Calculated properties

Task: estimate the PET-OMat-S (machine-learned potential) result for RhPtCa$_{2}$Si$_{2}$ (P2$_{1}$/m) (+0.75% isotropic strain within the (001) plane).
Answer: strain energy 0.849 meV per atom and direction-averaged in-plane stress σ$_{ip}$ (positive for tension) 0.869 GPa